Computed values

Task: estimate the HSE06 result for RbCuCl4 [P21/c].
Answer: calculated band gap 1.9 eV

Q: What does r2SCAN shifted to the HSE06 gap + SOC give for LiCaBi [Pnma]?
A: The calculated onset above band gap is 0.65 eV, the onset of direct absorption at 10 per μm is 1.80 eV, the direct absorption at 589 nm is 19 per μm and the efficiency of an ideal solar cell 0.5 μm thick by direct absorption is 10.4 %.

Task: estimate the r2SCAN result for La3Mg2Sb3O14 [R-3m].
Answer: electrons per atom (filled shells, La 5d) 1.1, band centre from the valence band top (filled shells, La 5d) -1.86 eV, electrons per atom (filled shells, La 4f) 0.2, band centre from the valence band top (filled shells, La 4f) -0.87 eV, electrons per atom (filled shells, Sb 5s) 0.7 and band centre from the valence band top (filled shells, Sb 5s) -7.49 eV

Task: estimate the r2SCAN result for Ba8PtAgAu2 [P2/m].
Answer: field gradient Vzz (Ag) 2.08 ×10²¹ V/m² and field gradient's asymmetry (Ag) 0.34

Task: estimate the r2SCAN result for AlTi2Te4 [C2/m].
Answer: mean spins with what they induce (Ti) 1.39 μB

Task: estimate the r2SCAN result for double perovskite Sr2SmBiO6.
Answer: formation energy -2.6 eV per atom

Task: estimate the r2SCAN result for ScOF (scandium oxide fluoride) [Pbca].
Answer: mean Bader basin volume (Sc) 8.3 Å³, mean Bader basin volume (O) 13.0 Å³ and mean Bader basin volume (F) 12.2 Å³

Task: estimate the r2SCAN shifted to the HSE06 gap result for Cs2CuHgF6 [I4/mmm].
Answer: refractive index at long wavelengths 1.62, electronic permittivity 2.61, refractive index at 589 nm 1.64, birefringence at long wavelengths 0.033, birefringence at 589 nm 0.039 and Abbe number 41

Task: estimate the r2SCAN+rVV10 result for C24H38Cu4I6N4O4 [P-1].
Answer: hole mass (at 20° from b) 7.5 m_e and hole mass (at 13° from a) 38 m_e

Task: estimate the r2SCAN result for DyErAg2O4 [P-3m1].
Answer: electron mass (in the ab plane) 0.87 m_e and electron mass (along c) 0.37 m_e

Q: What does HSE06 give for NH4SCN [P21/c]?
A: The calculated least direct gap is 5.54 eV and the calculated band gap with spin-orbit coupling is 5.46 eV.

Task: estimate the r2SCAN result for RhSbSe [Pca21].
Answer: mean Bader charge (Rh) -0.19 e, mean Bader charge (Sb) 0.62 e and mean Bader charge (Se) -0.44 e

Q: What does r2SCAN give for Zr2Fe2Al [Cmmm]?
A: The interband ε2 (3 eV) is 17 and the interband ε2 (5 eV) is 9.1.

Task: estimate the r2SCAN result for Sr2Rh4IrSb3 [P-4m2].
Answer: electrons per atom (filled shells, Rh 4d) 8.5, band centre from the Fermi level (filled shells, Rh 4d) -2.81 eV, electrons per atom (filled shells, Ir 5d) 8.1, band centre from the Fermi level (filled shells, Ir 5d) -2.75 eV, electrons per atom (filled shells, Sb 5s) 1.6 and band centre from the Fermi level (filled shells, Sb 5s) -10.30 eV

Task: estimate the r2SCAN result for SrMgNi2In4 [Amm2].
Answer: electrons per atom (filled shells, Ni 3d) 9.0, band centre from the Fermi level (filled shells, Ni 3d) -1.53 eV, electrons per atom (filled shells, In 5s) 1.2, band centre from the Fermi level (filled shells, In 5s) -5.70 eV, electrons per atom (filled shells, In 5p) 2.5 and band centre from the Fermi level (filled shells, In 5p) -2.86 eV

Q: What does r2SCAN give for BaSr2Ga [I4/mmm]?
A: The volume is 44 Å³ per atom.